With PBEsol, we obtain for Si: silicon with 1 F and 2 Si added, structure 61b286 an energy change from the start of -0.88 eV.